| compound | space group | theory | bulk modulus [GPa] |
|---|---|---|---|
| CaYPdZn | Amm2, No. 38 | r2SCAN meta-GGA | 57 |
| Sc2AlF9 | P-3m1, No. 164 | r2SCAN meta-GGA | 109 |
| theta-CuGa2 | P4/mmm | r2SCAN meta-GGA | 96 |
| LaZnFeSnO6 | Pc | r2SCAN+U | 146 |
| Sr3FeSbO7 | I4mm, No. 107 | r2SCAN+U | 120 |
| Hf2CrPt9 | P4/mmm, No. 123 | r2SCAN meta-GGA | 242 |
| KSr3RhO6 | R-3c, No. 167 | r2SCAN meta-GGA | 86 |
| KEu(SO4)2·H2O | P21/c | r2SCAN meta-GGA | 31 |